* hexagonal ordered Ge1.5Si1.5N4 in P-6, no. 174, neutral V_N (next to 3 Si), 28-atom cell, chemical potentials of the pure elements: RPBE (remark: doubtful: it includes the strain energy of another functional's geometry) E_form 5.09 eV